Calculated properties

1. MgSiAsP (Cc), (110) facet: r²SCAN surface energy σ 0.99 J/m2
2. Cu₁₆Al₁₅AsSe₁₆S₁₆ (C2), (100) facet: r²SCAN surface energy σ 1.10 J/m2
3. Hf₃ZrO (Cm), (110) facet: r²SCAN surface energy σ 2.10 J/m2
4. MnIn₈(PF₆)₇F₆ (P1), (010) facet: r²SCAN (remark: perhaps lowered by a distortion) surface energy σ 0.14 J/m2
5. Cu2MgSiTe4 (I-42m), (001) surface: r²SCAN surface energy σ 0.32 J/m2
6. antiperovskite Pr₃InN, (210) facet: r²SCAN surface energy σ 1.20 J/m2
7. Ti₄C₃ (C2/m), (311) facet: GGA-PBEsol surface energy σ 2.52 J/m2
8. VTe₂I₂ (C2/m), (001) facet: r²SCAN+D4 surface energy σ 0.10 J/m2